Computed values

Formula  Space group  Theory  Remark  Result
Ta$_7$Nb$_5$  Cmmm  r2SCAN  -  second-order elastic constant C$_{11}$ 265 GPa; second-order elastic constant C$_{12}$ 155 GPa; second-order elastic constant C$_{13}$ 151 GPa; second-order elastic constant C$_{22}$ 264 GPa; second-order elastic constant C$_{23}$ 155 GPa; second-order elastic constant C$_{33}$ 267 GPa
Li$_4$Be$_3$(PO$_4$)$_3$Cl sodalite  -  r2SCAN  -  second-order elastic constant C$_{11}$ 124 GPa; second-order elastic constant C$_{12}$ 47.9 GPa; second-order elastic constant C$_{44}$ 54.9 GPa
ferrous fluoborate (Fe(BF$_4$)$_2$)  C2/m  r²SCAN+U+rVV10  -  second-order elastic constant C$_{11}$ 36.4 GPa; second-order elastic constant C$_{12}$ 12.0 GPa; second-order elastic constant C$_{13}$ 19.9 GPa; second-order elastic constant C$_{22}$ 20.8 GPa; second-order elastic constant C$_{23}$ 22.9 GPa; second-order elastic constant C$_{33}$ 92.6 GPa
YRh$_2$B  P6$_2$22  r2SCAN  -  second-order elastic constant C$_{11}$ 242 GPa; second-order elastic constant C$_{12}$ 128 GPa; second-order elastic constant C$_{13}$ 141 GPa; second-order elastic constant C$_{33}$ 231 GPa; second-order elastic constant C$_{44}$ 44.8 GPa
ScAu  P2$_1$/m  r2SCAN  -  second-order elastic constant C$_{44}$ 39.7 GPa; second-order elastic constant C$_{55}$ 8.3 GPa; second-order elastic constant C$_{66}$ 59.1 GPa; second-order elastic constant C$_{15}$ 4.3 GPa; second-order elastic constant C$_{25}$ -0.8 GPa; second-order elastic constant C$_{35}$ 16.1 GPa
Cu$_3$GeSe$_2$S$_2$  C2  r2SCAN  -  second-order elastic constant C$_{11}$ 120 GPa; second-order elastic constant C$_{12}$ 67.2 GPa; second-order elastic constant C$_{13}$ 52.1 GPa; second-order elastic constant C$_{22}$ 101 GPa; second-order elastic constant C$_{23}$ 66.6 GPa; second-order elastic constant C$_{33}$ 117 GPa
Ba$_2$Zn$_3$AlGe$_4$  P$\bar{4}$m2  r2SCAN  -  second-order elastic constant C$_{11}$ 99.6 GPa; second-order elastic constant C$_{12}$ 49.5 GPa; second-order elastic constant C$_{13}$ 35.4 GPa; second-order elastic constant C$_{33}$ 108 GPa; second-order elastic constant C$_{44}$ 55.6 GPa; second-order elastic constant C$_{66}$ 40.5 GPa
Hf$_2$TiC$_2$  C2/m  r2SCAN  -  second-order elastic constant C$_{44}$ 117 GPa; second-order elastic constant C$_{55}$ 133 GPa; second-order elastic constant C$_{66}$ 129 GPa; second-order elastic constant C$_{15}$ 19.1 GPa; second-order elastic constant C$_{25}$ 4.9 GPa; second-order elastic constant C$_{35}$ -6.6 GPa
Ir$_5$Ga$_6$  Immm  r2SCAN  -  second-order elastic constant C$_{44}$ 67.0 GPa; second-order elastic constant C$_{55}$ 65.3 GPa; second-order elastic constant C$_{66}$ 76.4 GPa
Co$_3$V(PO$_4$)$_4$  Pm  r²SCAN+U  -  second-order elastic constant C$_{44}$ 55.1 GPa; second-order elastic constant C$_{55}$ 51.8 GPa; second-order elastic constant C$_{66}$ 43.9 GPa; second-order elastic constant C$_{15}$ -3.6 GPa; second-order elastic constant C$_{25}$ 1.7 GPa; second-order elastic constant C$_{35}$ -12.3 GPa
Sr2CaSnSe4  P2/m  r²SCAN+rVV10  -  second-order elastic constant C$_{46}$ 14.5 GPa
MnNi$_2$Al$_5$  I4/mmm  r2SCAN  -  second-order elastic constant C$_{11}$ 227 GPa; second-order elastic constant C$_{12}$ 58.7 GPa; second-order elastic constant C$_{13}$ 101 GPa; second-order elastic constant C$_{33}$ 178 GPa; second-order elastic constant C$_{44}$ 99.5 GPa; second-order elastic constant C$_{66}$ 96.3 GPa
Mg2AuGa  P21/m  r2SCAN  -  second-order elastic constant C$_{46}$ 6.5 GPa
Hf$_3$Zn$_3$N  Fd$\bar{3}$m  r2SCAN  -  second-order elastic constant C$_{11}$ 278 GPa; second-order elastic constant C$_{12}$ 85.5 GPa; second-order elastic constant C$_{44}$ 93.9 GPa
ScPd$_2$Zn  P4/mmm  r2SCAN  -  second-order elastic constant C$_{11}$ 168 GPa; second-order elastic constant C$_{12}$ 136 GPa; second-order elastic constant C$_{13}$ 91.1 GPa; second-order elastic constant C$_{33}$ 254 GPa; second-order elastic constant C$_{44}$ 47.5 GPa; second-order elastic constant C$_{66}$ 83.3 GPa
Hf2Ta2C3  C2/m  r2SCAN  -  second-order elastic constant C$_{46}$ -5.6 GPa
Ba$_2$CuFe$_2$F$_{14}$  C2/c  r²SCAN+U  elastically unstable  second-order elastic constant C$_{11}$ 82.3 GPa; second-order elastic constant C$_{12}$ 26.3 GPa; second-order elastic constant C$_{13}$ 16.3 GPa; second-order elastic constant C$_{22}$ 60.4 GPa; second-order elastic constant C$_{23}$ 25.6 GPa; second-order elastic constant C$_{33}$ 56.2 GPa
Sc$_5$HfRh$_4$  P4/mmm  r2SCAN  -  second-order elastic constant C$_{11}$ 211 GPa; second-order elastic constant C$_{12}$ 89.3 GPa; second-order elastic constant C$_{13}$ 88.6 GPa; second-order elastic constant C$_{33}$ 172 GPa; second-order elastic constant C$_{44}$ 55.7 GPa; second-order elastic constant C$_{66}$ 48.6 GPa
Sc$_5$AsTe$_5$  C2/m  r²SCAN+rVV10  -  second-order elastic constant C$_{44}$ 30.4 GPa; second-order elastic constant C$_{55}$ 50.0 GPa; second-order elastic constant C$_{66}$ 29.3 GPa; second-order elastic constant C$_{15}$ -16.4 GPa; second-order elastic constant C$_{25}$ 1.5 GPa; second-order elastic constant C$_{35}$ 11.1 GPa
IrSn4  I41/acd  r2SCAN  -  second-order elastic constant C$_{11}$ 145 GPa; second-order elastic constant C$_{12}$ 49.0 GPa; second-order elastic constant C$_{13}$ 59.1 GPa; second-order elastic constant C$_{33}$ 122 GPa; second-order elastic constant C$_{44}$ 46.9 GPa; second-order elastic constant C$_{66}$ 50.6 GPa
Ru$_5$PdAl$_6$  Immm  r2SCAN  -  second-order elastic constant C$_{44}$ 128 GPa; second-order elastic constant C$_{55}$ 112 GPa; second-order elastic constant C$_{66}$ 122 GPa
V$_3$C  Cmcm  r2SCAN  -  second-order elastic constant C$_{44}$ 149 GPa; second-order elastic constant C$_{55}$ 185 GPa; second-order elastic constant C$_{66}$ 115 GPa
Ba$_2$SbS$_3$  Immm  r²SCAN+rVV10  -  second-order elastic constant C$_{44}$ 26.7 GPa; second-order elastic constant C$_{55}$ 11.4 GPa; second-order elastic constant C$_{66}$ 21.3 GPa
La$_3$Rh$_4$Zn$_4$  Immm  r2SCAN  -  second-order elastic constant C$_{11}$ 146 GPa; second-order elastic constant C$_{12}$ 93.5 GPa; second-order elastic constant C$_{13}$ 73.9 GPa; second-order elastic constant C$_{22}$ 122 GPa; second-order elastic constant C$_{23}$ 76.7 GPa; second-order elastic constant C$_{33}$ 147 GPa